First-principles data

| compound | system | theory | remark | reaction energy of the ligand uptake step [eV] |
|---|---|---|---|---|
| fluorinated monoclinic HfO2(-111), with 18.3 F per nm² | reaction Hf* + F* + Hacac(g) → Hf(acac)* + HF(g) at a top Hf atom (originally bonded to 6 F; already out on the surface, 6.3 Å from its lattice site), in a rebuilt form of the surface, 1.31 nm² cell | ωB97M-V//r2SCAN+rVV10 | not checked against measurements; the surface has many rebuilt forms, and lower ones may exist; the surface is metastable, as it has a lower form | -1.08 |
| GaN(0001) with 0.75 ML F (relative to top-layer Ga) | reaction Ga* + F* + Ga(NMe2)3(g) → Ga(NMe2)* + GaF(NMe2)2(g) at a top Ga atom (originally bonded to 3 N and 3 F), cell area 1.40 nm² | RPBE//r2SCAN+rVV10 | not checked against measurements; the polar slab has an unscreened field | -0.40 |